Relaxed structures from a DFT study of Al(N(CH3)2)3 adsorbed on Al-terminated θ-CuAl2(001) precovered with 2.2 Me-amd per nm²

They can include metastable forms and reference structures, such as a clean host or a free molecule. Learned potentials proposed many of the starting structures, and made any amorphous part.

A slab (Al80C16Cu30H36N8), relaxed in rev-vdW-DF2 with the first 60 atoms held:
170
Lattice="13.5152 0 0 0 13.5152 0 0 0 30" pbc="T T F"
Al 2.275 0.068 6
Al 5.474 0.428 6
Al 13.447 2.275 6
Al 3.131 2.635 6
Al 7.681 2.771 6
Al 10.88 3.131 6
Al 5.338 4.978 6
Al 8.537 5.338 6
Al 13.087 5.474 6
Al 2.771 5.834 6
Al 10.744 7.681 6
Al 0.428 8.041 6
Al 4.978 8.177 6
Al 8.177 8.537 6
Al 2.635 10.384 6
Al 5.834 10.744 6
Al 10.384 10.88 6
Al 0.068 11.24 6
Al 8.041 13.087 6
Al 11.24 13.447 6
Cu 0 0 7.218
Cu 9.461 1.352 7.218
Cu 5.406 2.703 7.218
Cu 1.352 4.055 7.218
Cu 10.812 5.406 7.218
Cu 6.758 6.758 7.218
Cu 2.703 8.109 7.218
Cu 12.164 9.461 7.218
Cu 8.109 10.812 7.218
Cu 4.055 12.164 7.218
Al 3.987 0.924 8.435
Al 7.186 1.284 8.435
Al 11.736 1.419 8.435
Al 1.419 1.779 8.435
Al 9.393 3.627 8.435
Al 12.591 3.987 8.435
Al 3.627 4.122 8.435
Al 6.826 4.482 8.435
Al 1.284 6.33 8.435
Al 4.482 6.69 8.435
Al 9.033 6.826 8.435
Al 12.232 7.186 8.435
Al 6.69 9.033 8.435
Al 9.889 9.393 8.435
Al 0.924 9.529 8.435
Al 4.122 9.889 8.435
Al 12.096 11.736 8.435
Al 1.779 12.096 8.435
Al 6.33 12.232 8.435
Al 9.529 12.591 8.435
Cu 0 0 9.653
Cu 9.461 1.352 9.653
Cu 5.406 2.703 9.653
Cu 1.352 4.055 9.653
Cu 10.812 5.406 9.653
Cu 6.758 6.758 9.653
Cu 2.703 8.109 9.653
Cu 12.164 9.461 9.653
Cu 8.109 10.812 9.653
Cu 4.055 12.164 9.653
Al 2.272 0.054 10.834
Al 5.51 0.41 10.803
Al 13.408 2.257 10.754
Al 3.116 2.602 10.789
Al 7.722 2.836 10.786
Al 10.874 3.139 10.8
Al 5.324 5.003 10.751
Al 2.782 5.83 10.782
Al 10.773 7.654 10.826
Al 4.972 8.156 10.839
Al 8.229 8.502 10.756
Al 2.592 10.374 10.771
Al 5.824 10.709 10.786
Al 0.058 11.21 10.815
Al 8.067 13.097 10.815
Al 11.257 13.461 10.846
Al 8.565 5.362 10.87
Al 13.116 5.515 10.874
Al 0.435 8.037 10.869
Al 10.425 10.903 10.863
Cu 5.418 2.667 12.092
Cu 1.356 4.055 12.111
Cu 2.705 8.086 12.139
Cu 8.152 10.8 12.121
Cu 4.051 12.175 12.115
Cu 0.018 13.446 12.111
Cu 9.538 1.424 12.189
Cu 10.869 5.402 12.184
Cu 6.751 6.771 12.163
Cu 12.168 9.453 12.18
Al 12.523 3.637 12.937
Al 3.758 4.256 12.909
Al 7.21 1.254 13.044
Al 1.422 1.754 13.05
Al 6.873 4.434 12.974
Al 6.651 9.085 13.001
Al 9.784 9.07 12.979
Al 4.151 9.907 13.026
Al 1.735 11.835 12.998
Al 9.637 12.579 13.004
Al 3.92 0.95 13.072
Al 12.405 7.155 13.15
Al 6.361 12.274 13.057
Al 9.457 3.652 13.318
Al 12.2 11.698 13.299
Al 1.742 6.154 13.368
Al 8.981 6.533 13.415
Al 4.524 6.841 13.351
Al 0.874 9.324 13.351
Al 11.81 1.074 13.462
H 0.781 4.271 15.137
H 11.487 5.428 15.1
N 12.694 7.134 15.106
N 0.807 8.809 15.244
H 11.526 9.831 15.214
H 9.4 1.718 15.276
N 9.313 3.812 15.289
N 2.24 5.764 15.253
N 8.86 6.112 15.34
N 4.222 6.991 15.301
N 12.099 11.844 15.255
N 12.168 0.666 15.375
H 2.519 9.998 15.428
H 5.964 8.125 15.466
H 8.338 8.131 15.513
H 12.285 2.737 15.634
C 11.96 6.096 15.832
C 13.512 7.923 15.828
C 1.535 4.628 15.853
C 3.281 6.274 15.93
C 9.184 2.527 15.989
C 9.014 4.931 15.963
C 11.697 10.623 15.959
C 12.204 12.976 15.964
H 2.217 3.782 16.052
C 5.237 7.636 16.126
C 1.775 9.519 16.082
C 12.52 1.824 16.201
C 8.641 7.3 16.166
H 0.086 1.846 16.43
H 8.162 2.366 16.372
H 12.613 5.486 16.474
H 11.168 6.523 16.465
H 10.756 10.768 16.519
H 9.566 7.631 16.679
H 1.308 10.328 16.677
H 12.47 10.259 16.654
H 9.894 2.426 16.825
H 1.016 4.883 16.793
H 5.78 6.916 16.761
H 4.809 8.423 16.774
H 2.314 8.838 16.761
H 7.863 7.157 16.929
H 11.962 1.859 17.151
C 13.502 7.788 17.334
C 3.46 5.965 17.398
C 8.807 4.877 17.46
H 4.271 5.227 17.529
C 12.36 12.91 17.467
H 7.731 4.947 17.7
H 0.604 6.936 17.661
H 12.483 7.61 17.702
H 0.376 8.685 17.825
H 12.487 11.886 17.827
H 13.238 13.493 17.78
H 9.186 3.951 17.9
H 2.558 5.551 17.855
H 9.304 5.721 17.956
H 3.75 6.864 17.959
H 11.483 13.345 17.975
